First-principles data

* Ca3Pd2Au (#65): r²SCAN mean Bader charge (Ca) 1.35 e, mean Bader charge (Pd) -1.36 e, mean Bader charge (Au) -1.34 e
* Ce2Br5F2 (#65): r²SCAN+U mean Bader charge (Ce) 2.24 e, mean Bader charge (Br) -0.60 e, mean Bader charge (F) -0.75 e
* γ-MgH2: r²SCAN mean Bader charge (Mg) 1.68 e, mean Bader charge (H) -0.84 e
* Ni4Be3Si (R-3m): r²SCAN mean Bader charge (Ni) -1.24 e, mean Bader charge (Be) 1.55 e, mean Bader charge (Si) 0.32 e
* Sc4C2O (#166): r²SCAN mean Bader charge (Sc) 1.50 e, mean Bader charge (C) -2.25 e, mean Bader charge (O) -1.51 e
* Ra2Mg3H10 (C2/m): r²SCAN mean Bader charge (Ra) 1.49 e, mean Bader charge (Mg) 1.66 e, mean Bader charge (H) -0.80 e
* MnInCrO4 (#74): r²SCAN+U mean Bader charge (Mn) 1.50 e, mean Bader charge (In) 1.93 e, mean Bader charge (Cr) 1.86 e, mean Bader charge (O) -1.32 e
* SbSe2 (C2/m): r²SCAN+rVV10 mean Bader charge (Sb) 1.00 e, mean Bader charge (Se) -0.50 e